With r²SCAN+rVV10, we obtain for a neutral Te vacancy in Li<sub>13</sub>AlSi<sub>2</sub>Te<sub>4</sub> (space group #115) (Te-rich) a defect formation energy of 4.07 eV.
Calculations on AlZrNbO<sub>6</sub> (space group #150) with HSE06 yield a computed band gap of 4.85 eV.
With r²SCAN+rVV10, we obtain for Hg<sub>5</sub>Se<sub>4</sub>S (space group #160) a volume of 28.3 Å³ per atom.
With r2SCAN, we obtain for Ca<sub>10</sub>V<sub>6</sub>O<sub>25</sub>(10-11) (space group #174) a surface energy of 0.74 J/m².
With HSE06, we obtain for Ba<sub>2</sub>Sr<sub>3</sub>CaSi<sub>2</sub>O<sub>10</sub> (space group #65) a volume of 14.6 Å³ per atom.
Calculations on In<sub>3</sub>GaTe<sub>4</sub> (space group #194) with r²SCAN+rVV10 yield an energy of formation of -0.42 eV per atom.
Calculations on Bi<sub>2</sub>CdO<sub>4</sub> (space group #12) with r²SCAN+rVV10 yield a net moment of 0.00 μB per atom.
With r2SCAN, we obtain for Ag<sub>2</sub>Te<sub>3</sub>O<sub>8</sub> (space group #14) a computed band gap of 1.81 eV.